Computed values

Within r2SCAN+rVV10, Fe3Ge in Pm-3n (remark: doubtful: it includes the strain energy of another functional's geometry) is found to have a formation energy of -0.09 eV per atom. Within DFT-r2SCAN, WCu2Ag in P4/mmm is found to have a formation energy of 0.27 eV per atom. Sc2WB6 in P6/mmm was studied in rSCAN (remark: doubtful: it includes the strain energy of another functional's geometry), where its formation energy equals -0.83 eV per atom. Within DFT-PBEsol, FrTl2TaO4 in I-42m is found to have a formation energy of -1.77 eV per atom.